Calculated properties

formula & space group & system & method & surface energy per unit area [J m-2] \\
\hline
perovskite LuGaO3 & Pnma & (100) surface & r2SCAN meta-GGA & 1.52 \\